First-principles data

At the r²SCAN+D3(BJ) level, Bi<sub>2</sub>S<sub>2</sub>Te (C2/m) shows a frequency of the lowest Γ-point optical mode (negative values denote imaginary frequencies) of 44.29 1/cm.